Task: estimate the vdW-DF-cx result for VPtSe4 [P2/m].
Answer: theoretical band gap 0.00 eV

Q: What does HSE06@PBE give for a nanosheet of Sb₂SeTe₂ (-1% uniaxial strain along the shortest lattice vector)?
A: The theoretical band gap is 1.14 eV.